Ge3NbO9Rb (space group No. 188) was studied in HSE06, where its net magnetic moment μ equals 0.00 μ_B/atom.

Within a learned potential, on slabs that it relaxed and DFT didn't, AgCdZr2 (space group No. 99) is found to have an area-weighted surface energy of the Wulff shape (MLIP-relaxed slabs, no DFT relaxation) of 1.61 J/m^2, a fractional contribution of the dominant facet family to the Wulff surface area, using MLFF-relaxed rather than DFT-relaxed slabs of 26 %, an equilibrium morphology flatness from MLFF-optimised slabs without DFT re-optimisation of 1.35, an elongation of the Wulff polyhedron based on surface slabs relaxed by a machine-learned force field instead of DFT of 1 and a sphericity of the equilibrium crystal shape from slabs relaxed with a machine-learning potential rather than DFT of 0.94.

MgSeTeZn (space group No. 160) was studied in HSE06, where its calculated bandgap energy equals 2.53 eV.

The (311) surface plane of BRuTa (space group No. 51) was studied in the study of adsorption in BEEF-vdW (on RPBE's structures), where its BEEF-vdW ensemble standard deviation of the CO adsorption energy equals 0.21 eV.

Within r2SCAN, Ga3NbZn3 (space group No. 166) is found to have an atomic volume of 16.7 Å³ per atom.

Fe5O12Si3 (space group No. 9) was studied in r2SCAN, where its net magnetic moment μ equals 0.00 μ_B/atom.

Within r2SCAN, CsCl-type CdO is found to have a volumetric mass density of 8.85 g/cm3, an energy above the convex hull of competing phases of 424 meV atom⁻¹, a cohesive energy (E_coh) of 2.79 eV/atom and a total density of states (TDOS) at E_F of 0.06 per eV per atom. Experimentally, CdO (Fm-3m) has a density of 8.15 g/cm³ (293 K, crystalline) and a cohesive energy of 147.5 kcal/mol (atomization energy per formula unit).

Al2Co3Sc (space group No. 164) was studied in r2SCAN, where its largest atomic magnetic moment equals 0.76 Bohr magnetons, its saturation magnetic polarisation J_s equals 0.00 T, its magnitude of the spin polarisation of the Fermi-level density of states equals 0.00 % and its magnetic energy difference ΔE = E_other − E_FM (lowest-energy other order) equals -11 meV per magnetic atom.

AgInTeS (space group I212121) was studied in the study of doping limits (r²SCAN, against HSE06's band edges), where its E_CBM − E_pin for n-type doping equals -0.02 eV.

Ba3Zr2O6 (space group I4/mmm) was studied in r2SCAN, where its E_form equals -3.17 eV/atom.

The (010) surface of Zr2Zn3Ga (space group Fmmm) was studied in r2SCAN, where its γ_surf equals 1.83 J/m^2.

Within r2SCAN, Fe3NiSi (space group No. 160) is found to have a G-modulus of 72 GPa and a Young modulus of 192 GPa.

Within optB86b-vdW, N2Y3 (space group No. 166) is found to have a volumetric mass density of 5.38 g/cm3, an energy above the convex hull of competing phases of 43 meV atom⁻¹ and a total density of states (TDOS) at E_F of 0.71 per eV per atom.

Within r2SCAN, rock-salt CTa is found to have an E_form of -0.68 eV/atom. When it is measured, the formation enthalpy is -146.5 kJ/mol (298 K).

Within HSE06 with spin-orbit coupling, AgTe2Y (space group No. 113) is found to have a ΔE_g (smallest vertical gap minus band gap, HSE06 with SOC) of 0.03 eV and a HSE06 energy gap without minus with spin-orbit interaction of 0.05 eV.

Within r2SCAN, Al9Cu4Sc11 (space group No. 65) is found to have an E_form of -0.46 eV/atom.